Calculated properties

InCuSe2 [I-42m] was studied in LDA+U, where its bulk modulus K equals 27 GPa. In the lab, InCuSe2 (chalcopyrite, I-42d) shows a bulk modulus of 48 GPa. HfSbSe4 [C2/m] was studied in optB88-vdW, where its bulk modulus K equals 32 GPa. Within PBEsol, CaCs4F5 [I4/m] is found to have a bulk modulus K of 15 GPa. Within PET-OMat-S (machine-learned potential), Al10AuCuNi4 [C2] is found to have a bulk modulus K of 122 GPa. Bi2SnBa2 [Immm] was studied in SevenNet-0 (machine-learned potential), where its bulk modulus K equals 29 GPa. InCdZnNaS4 [Cm] was studied in PBEsol, where its bulk modulus K equals 46 GPa. Within PBEsol, Zn3Cu2Ni [P4/mmm] is found to have a bulk modulus K of 146 GPa. Within SevenNet-0 (machine-learned potential), Sn3PdSr2 [Fmmm] is found to have a bulk modulus K of 40 GPa. Within PBEsol, SnCd2GeP2As2 [C2] is found to have a bulk modulus K of 63 GPa. Within EAM (force field), Al9WTi2 [Fmmm] (remark: doubtful: it relaxed to a cell whose proportions differ from the given one's by over 8%) is found to have a bulk modulus K of 77 GPa. As5P [Aem2] was studied in PET-MAD-S 1.6+D3(BJ) (machine-learned potential) (remark: doubtful: it relaxed to a cell whose proportions differ from the given one's by over 8%), where its bulk modulus K equals 26 GPa. Within PBEsol, HfTeH2 [R3m] is found to have a bulk modulus K of 99 GPa.